DFT results

crystal  symmetry  method  volume [Å³ per atom]
orthorhombic SnZn2Hf2  Cmmm  r²SCAN  18.3